DFT results

| Compound | Symmetry | System | Functional | Remark | Hole effective mass (harmonic mean over directions) [mₑ] |
|---|---|---|---|---|---|
| ScB2N3 | C2/m | using the AlB2N3 cell parameters | r2SCAN+rVV10 | doubtful: the cells may differ in a second way, such as a distortion that only some of them made, so their differences needn't come from the stated change | 1.887 |